Ra2Pt2I (space group P63/mmc) was studied in r2SCAN+rVV10, where its current spin polarization P (majority minus minority) equals 14 %, its RMS Fermi velocity vF,rms equals 3.36 10⁵ m/s, its ωp,min over all directions equals 0.48 eV, its electron mean free path–resistivity product λρ_0 equals 35.7 10⁻¹⁶ Ω m², its (ρλ)_min (best transport axis) equals 24.0 10⁻¹⁶ Ω m² and its maximum plasma frequency over all directions equals 2.92 eV.
Within r2SCAN+rVV10, Li2PtAu (space group I4/mmm) is found to have a current spin polarization P (majority minus minority) of 0.0 %, an RMS Fermi velocity vF,rms of 10.87 10⁵ m/s, an ωp,min over all directions of 4.48 eV, an electron mean free path–resistivity product λρ_0 of 10.5 10⁻¹⁶ Ω m², a (ρλ)_min (best transport axis) of 8.2 10⁻¹⁶ Ω m² and a ρ × λ (worst-case axis) of 23.3 10⁻¹⁶ Ω m².
Within DFT (r2SCAN), Y6RuGa intermetallic (space group P2_1/m) is found to have a current spin polarization P (majority minus minority) of 22 %, an ωp,min over all directions of 1.31 eV, a maximum plasma frequency over all directions of 1.56 eV, an electron mean free path–resistivity product λρ_0 of 45.0 10⁻¹⁶ Ω m², a (ρλ)_min (best transport axis) of 40.6 10⁻¹⁶ Ω m² and a ρ × λ (worst-case axis) of 52.8 10⁻¹⁶ Ω m².
Within r2SCAN+rVV10, LaCI (space group C2/m) is found to have a current spin polarization P (majority minus minority) of 0.0 %, an RMS Fermi velocity vF,rms of 4.60 10⁵ m/s, an ωp,min over all directions of 0.32 eV, an electron mean free path–resistivity product λρ_0 of 43.5 10⁻¹⁶ Ω m², a (ρλ)_min (best transport axis) of 22.8 10⁻¹⁶ Ω m² and a maximum plasma frequency over all directions of 3.55 eV.
Na5BaHg2 intermetallic (space group P4/mmm) was studied in r2SCAN+rVV10, where its current spin polarization P (majority minus minority) equals 0.0 %.
Within DFT (r2SCAN), tantalum niobium sulfide (Ta2Nb3S2) (space group I4/mmm) is found to have a current spin polarization P (majority minus minority) of 0.0 %, an ωp,min over all directions of 2.45 eV, a maximum plasma frequency over all directions of 4.21 eV, an electron mean free path–resistivity product λρ_0 of 18.4 10⁻¹⁶ Ω m², a ρλ product along the best axis of 14.6 10⁻¹⁶ Ω m² and a ρ × λ (worst-case axis) of 39.3 10⁻¹⁶ Ω m².
LaPtCd intermetallic (space group P-62m) was studied in DFT (r2SCAN), where its current spin polarization P (majority minus minority) equals 0.0 %, its ωp,min over all directions equals 3.07 eV, its maximum plasma frequency over all directions equals 4.20 eV, its electron mean free path–resistivity product λρ_0 equals 16.5 10⁻¹⁶ Ω m², its (ρλ)_min (best transport axis) equals 11.5 10⁻¹⁶ Ω m² and its ρ × λ (worst-case axis) equals 21.2 10⁻¹⁶ Ω m².
CaPtCd (space group Pnma) was studied in DFT (r2SCAN), where its current spin polarization P (majority minus minority) equals 0.0 %, its ωp,min over all directions equals 4.24 eV, its maximum plasma frequency over all directions equals 4.55 eV, its electron mean free path–resistivity product λρ_0 equals 17.9 10⁻¹⁶ Ω m², its (ρλ)_min (best transport axis) equals 17.2 10⁻¹⁶ Ω m² and its ρ × λ (worst-case axis) equals 19.5 10⁻¹⁶ Ω m².
Within r2SCAN+rVV10, YCI (space group C2/m) is found to have a current spin polarization P (majority minus minority) of 0.0 %.
Within r2SCAN+rVV10, thorium beryllium germanide (ThBeGe) (space group P6_3/mmc) is found to have a current spin polarization P (majority minus minority) of 0.0 %.
Within DFT (r2SCAN), strontium copper silicide (SrCuSi) (space group P-6m2) is found to have a current spin polarization P (majority minus minority) of 0.0 %.
Rb2BaAu3Sb3 (space group P63/mcm) was studied in r2SCAN+rVV10, where its current spin polarization P (majority minus minority) equals 0.0 %, its RMS Fermi velocity vF,rms equals 5.77 10⁵ m/s, its ωp,min over all directions equals 0.46 eV, its electron mean free path–resistivity product λρ_0 equals 27.6 10⁻¹⁶ Ω m², its (ρλ)_min (best transport axis) equals 18.8 10⁻¹⁶ Ω m² and its ρ × λ (worst-case axis) equals 436.8 10⁻¹⁶ Ω m².